Simulation summary

| Formula | Symmetry | System | Method | Remark | Result | experimental value |
|---|---|---|---|---|---|---|
| ScGaO3 | C2/m | (001) surface, 5.9 Å film | GGA-PBE | - | electron affinity 3.96 eV | - |
| ordered Hf<sub>0.75</sub>Zr<sub>0.25</sub>O<sub>2</sub> | No. 38 | N substituting for O (site 2 of 6), 1 out of 16 | GGA-PBEsol | - | net spin moment of the cell 0.999 μB; largest spin moment on one atom 0.422 μB | - |
| CuSnAs<sub>2</sub> | No. 122 | - | rev-vdW-DF2 | doubtful: it includes the strain energy of another functional's geometry | energy of formation 0.02 eV/atom | - |
| Nb | Im-3m | (111) surface, 5.7 Å film | optB88-vdW | doubtful: it includes the strain energy of another functional's geometry | surface energy 2.48 J/m2 | Nb (Im-3m): mean surface energy 2.1 J/m² (high temperature, printed temperature unit doubtful) |
| (0 1 0)-oriented AlTaO<sub>4</sub> surface | No. 60 | thickness t = 5.6 Å | GGA-PBE | doubtful: it includes the strain energy of another functional's geometry | surface energy 0.75 J/m2 | - |
| Bi<sub>2</sub>Te<sub>3</sub> | No. 166 | atomically thin sheet, 2-layer stack | r2SCAN+rVV10 | - | electron affinity 4.41 eV | Bi2Te3 (R-3m): electron affinity 5.2 eV |
| (0 1 0)-oriented WIrO<sub>4</sub> surface | No. 65 | thickness t = 6.7 Å | r²SCAN | - | work function 5.44 eV | - |
| SnO | - | In substituting for Sn in a sheet, 12.5% In doping | GGA-PBEsol | - | work function 4.72 eV | - |
| CrB-type CaSi | Cmcm | (001) surface, 7.7 Å film | GGA-PBEsol | - | surface energy 0.93 J/m2 | - |
| GeSe2 | I-42d | (110) surface, 8.6 Å film | GGA-PBE | - | surface energy 0.40 J/m2 | - |
| (0 0 1)-oriented SrNiO<sub>2</sub> surface | No. 63 | thickness t = 7.4 Å | PET-OMat-S (machine-learned potential) | - | surface energy 0.90 J/m2 | - |
| Si | No. 166 | neutral native Si interstitial, 32-atom simulation cell, +1% equibiaxial strain parallel to (111) | GGA-PBEsol | - | largest shift of a host atom 0.166 Å | - |
| Ca2Au2Pb | P4/mbm | (100) surface, 11.9 Å film | GGA-PBEsol | - | computed band gap 0.00 eV | - |
| (1 0 0)-oriented Si<sub>5</sub>CGe<sub>4</sub> surface | No. 44 | thickness t = 3.7 Å | GGA-PBE | - | ionization energy 4.98 eV | - |
| GeSb2Te4 | - | Bi substituting for Sb (site 1 of 2) in a sheet, 1 in 8 | GGA-PBEsol | doubtful | electron affinity 4.20 eV | - |
| (1 0 0)-oriented ordered In<sub>0.5</sub>Al<sub>0.5</sub>P surface | No. 31 | thickness t = 6.0 Å | r²SCAN | - | mean distance to the nearest neighbour 2.378 Å; distance between the film's outermost nuclei 4.535 Å; shortest distance between two atoms 2.303 Å | - |